Calculated properties

Within r2SCAN+rVV10, centrosymmetric tetragonal P42/nmc HfO2 with S on 1.56% of the anion positions (stress-free, Hf32O63S cell) (remark: the tetragonal cell is distorted, and is tetragonal only on average; the cell is held, and may deform if free) is found to have an effective polar phonon frequency of 170 cm-1.